DFT results

Calculations on a sheet of InGaS2 [R3m] (1 layer) with r2SCAN+D3(BJ) yield an average nearest-neighbour interatomic distance of 2.429 Å, a distance between the outermost atomic planes of 4.901 Å and a lattice parameter a of 3.711 Å. With GGA-PBE, we obtain for a (100)-oriented surface of HfZrSi₂ [P2₁/m, no. 11] (film 10.6 angstroms in thickness) an average nearest-neighbour interatomic distance of 2.623 Å, a vertical distance between the film's topmost and bottommost nuclei of 9.097 Å and a shortest interatomic distance d_min of 2.469 Å. Calculations on a (100)-oriented surface of AuCuBi [P4/nmm, no. 129] (film 6.3 angstroms in thickness) with GGA-PBEsol yield an average nearest-neighbour interatomic distance of 2.679 Å, a vertical distance between the film's topmost and bottommost nuclei of 4.408 Å and a shortest interatomic distance d_min of 2.591 Å. With GGA-PBEsol, we obtain for a (110)-oriented surface of NaCl-type silver chloride (film 9.6 angstroms in thickness) an average nearest-neighbour interatomic distance of 2.657 Å, a vertical distance between the film's topmost and bottommost nuclei of 7.743 Å and a shortest interatomic distance d_min of 2.611 Å.